Computed values

crystal & space group & case & method & remark & result \\
\hline
La5NiTe2 & Pbam & (010) surface, 12.5 Å film & HSEsol & doubtful: it includes the strain energy of another functional's geometry & γ$_{surf}$ 0.76 J/m2 \\
ordered Cs$_{0.25}$Rb$_{0.75}$Au & R$\bar{3}$m & (11$\bar{2}$0) surface plane, 11.5 Å thin film & DFT-HSE06 & - & γ$_{surf}$ 0.15 J/m2 \\
Sc$_{4}$CNO$_{2}$ & I4/mmm & - & DFT-PBEsol & - & enthalpy of formation -2.35 eV per atom \\
Li$_{3}$HTeO$_{4}$ & P2$_{1}$/m & neutral Li on the Te site, simulation box of 36 atoms & rVV10 & - & total magnetic moment per cell 3 Bohr magnetons; largest local magnetic moment (spin contribution) 0.861 Bohr magnetons \\